Computed values

With DFT (r2SCAN), we obtain for Na2YbGeO4 [I-42m] an energy above the convex hull of 146 meV/atom, an E_coh per atom of 4.62 eV per atom, a volumetric mass density of 4.95 g/cc and a DFT+SOC formation energy of -2.196 eV per atom.